Calculated properties

Ti(OiPr)4 adsorbed on bare Al(111) (coverage 0.69 per nm², intact) was studied in r²SCAN+rVV10, where its Δφ upon adsorption equals -1.05 eV.